Calculated properties

Task: estimate the r2SCAN molecular dynamics result for the recoil ejection of Br from the surface of (100) germanium substrate, originally bare with buckled dimers in a p(2×2) pattern, that has taken up 4.7 × 10¹⁴ HBr/cm² (PKA: outermost Br with 1 Br–Ge bond to the surface, E_PKA = 3.991 eV, direction: outward normal, cell: 1.28 nm², temperature: 0 K, one trajectory).
Answer: kinetic energy of the Br along the normal (at 18.39 fs) 3.19 eV, kinetic energy of the Br along the normal (at 38.19 fs) 2.19 eV, kinetic energy of the Br along the normal (at 60.19 fs) 1.44 eV, kinetic energy of the Br along the normal (at 90.99 fs) 0.83 eV and kinetic energy of the Br along the normal (at 132.79 fs) 0.52 eV